| Compound | Symmetry | Case | Method | Result |
|---|---|---|---|---|
| Ti2Ni-type RhHf₂ | - | substitutional tantalum on the hafnium site (6-fold site), 1 out of 16 | vdW-DF3-opt2 | density of states within about 0.4 eV of the Fermi energy 0.962 states/eV per atom |
| MnGaGe | P4/nmm | In substituting for Mn, 1 in 8 | DFT-PBEsol | density of states within about 0.4 eV of the Fermi energy 0.601 states/eV per atom; degree of spin polarisation around EF -33.28 %; total magnetization of the cell 10 μ_B; largest on-site spin moment 2.142 μ_B |
| cubic Al₄TaHf | F4̄3m | substitutional scandium on the hafnium site, 1 out of 4 | DFT-PBEsol | density of states within about 0.4 eV of the Fermi energy 0.422 states/eV per atom |
| hexagonal InNiNb₄C₂ | P6̄m2 | substitutional iron on the nickel site, 1 out of 4 | DFT-r2SCAN | density of states within about 0.4 eV of the Fermi energy 0.489 states/eV per atom; degree of spin polarisation around EF -3.93 %; largest on-site spin moment 2.508 μ_B |
| BaIr2B2 | I4/mmm | - | vdW-DF | density of states within about 0.4 eV of the Fermi energy 0.272 states/eV per atom |
| BaIrIn4 | Pmma | Hg substituting for In (next to 2 Ir), 1 in 16 | DFT-HSE06 | density of states within about 0.4 eV of the Fermi energy 0.338 states/eV per atom |
| orthorhombic Cu₇AgCo₆ | Amm2 | substitutional platinum on the cobalt site (site 3 of 6), x_Pt = 8.33% | DFT-PBEsol | density of states within about 0.4 eV of the Fermi energy 0.795 states/eV per atom; degree of spin polarisation around EF -54.77 %; total magnetization of the cell 17.36 μ_B; largest on-site spin moment 1.639 μ_B |
| IrRh2Zn | I-4m2 | neutral Rh vacancy (site 2 of 2), 32-atom cell | r2SCAN+SOC | density of states within about 0.4 eV of the Fermi energy 0.867 states/eV per atom |
| Ti3VWC5 | R3m | B substituting for C (site 4 of 5), 1 in 20 | r2SCAN+SOC | density of states within about 0.4 eV of the Fermi energy 0.329 states/eV per atom |
| monoclinic RuTa₁₁ | C2/m | neutral vacancy on the tantalum sublattice (site 4 of 5), 24 atoms/cell | DFT-r2SCAN | density of states within about 0.4 eV of the Fermi energy 1.045 states/eV per atom |
| Hf3TiN4 | P4/mmm | - | SG4 | density of states within about 0.4 eV of the Fermi energy 0.360 states/eV per atom |
| damiaoite (In₂Pt) | - | - | WC | density of states within about 0.4 eV of the Fermi energy 0.359 states/eV per atom |